DFT results

Calculations on ZrPtAu (Pnma) with r2SCAN meta-GGA yield a heat of formation of -0.96 eV/atom. With r2SCAN meta-GGA, we obtain for Al2 Re2 Si1 Zn1 (P4mm) a heat of formation of -0.14 eV/atom.